Sr3BiAs in P2_1/c by r2SCAN shifted to the HSE06 gap+SOC => calculated optical absorption onset relative to Eg 0.30 eV, threshold energy for direct absorption of 10 per micrometer 1.51 eV, direct absorption coefficient at 589 nm 22 per μm, ideal solar cell efficiency for a 0.5 μm thick absorber with direct absorption only 20.0 %
Fe2Pt9Zn in P4/mmm by r2SCAN => calculated energy gap including spin-orbit interaction 0.00 eV
BiPdSbO6 in P-31c by r2SCAN => formation energy from the elements -1.16 eV/atom
CrMn2C in P2_1/m by r2SCAN => maximum spin moment within an atomic sphere 2.70 Bohr magnetons
DyPd2Ge in Pnma by r2SCAN => second-order elastic constant C11 176 GPa, second-order elastic constant C12 105 GPa, second-order elastic constant C13 104 GPa, second-order elastic constant C22 218 GPa, second-order elastic constant C23 92.8 GPa, second-order elastic constant C33 172 GPa
Na3CuSnSe4 in P21/c, 119Sn Mössbauer spectrum by r2SCAN+rVV10 => Sn Mössbauer isomer shift with respect to CaSnO3 or SnO2 1.58 mm/s, Sn Mössbauer ΔEQ -0.21 mm/s, main component Vzz of the EFG tensor at Sn 2.43 ×10²¹ V/m², asymmetry parameter of the electric field gradient at Sn 0.59
germanium(II) sulfide in P3m1 by r2SCAN+rVV10 shifted to the HSE06 gap => calculated optical absorption onset relative to Eg 1.61 eV, threshold energy for direct absorption of 10 per micrometer 2.93 eV, direct absorption coefficient at 589 nm 0.00 per μm, ideal solar cell efficiency for a 0.5 μm thick absorber with direct absorption only 3.5 %
La5YSn3 in P6_3/mcm, 119Sn Mössbauer effect by r2SCAN => Sn Mössbauer isomer shift with respect to CaSnO3 or SnO2 1.85 mm/s, Sn Mössbauer ΔEQ 0.30 mm/s, main component Vzz of the EFG tensor at Sn -3.58 ×10²¹ V/m², asymmetry parameter of the electric field gradient at Sn 0.15